First-principles data

ScVAs2I2 [Cm, No. 8]
functional: PBE+D3(BJ)
mean first-shell distance ⟨R⟩ for the Sc site: 2.655 angstrom